Calculated properties

Task: estimate the DFT-r2SCAN result for monoclinic MnAu3Zn (P21/m).
Answer: second-order elastic constant C46 1.8 GPa

Task: estimate the DFT-r2SCAN result for tetragonal SmRuGe (P4/nmm).
Answer: electric field gradient (EFG) Vzz at ruthenium nuclei 4.23 ×10²¹ V/m², electric field gradient asymmetry η at the ruthenium nucleus 0.00, absolute value of eQV_zz/h at the ruthenium nucleus 47.0 MHz, highest NQR transition frequency for Ru 14.1 MHz, electric field gradient (EFG) Vzz at germanium nuclei -1.21 ×10²¹ V/m² and electric field gradient asymmetry η at the germanium nucleus 0.00